Sc2InGaO6 (R3) (R3 order with 62% unlike pairs) was studied in PBE0, where its calculated band gap equals 5.26 eV.
Ta$_2$Al$_3$C$_4$ (P6$_3$/mmc) (at 7.5 GPa) was studied in DFT (r2SCAN), where its change in volume equals -3.060 %.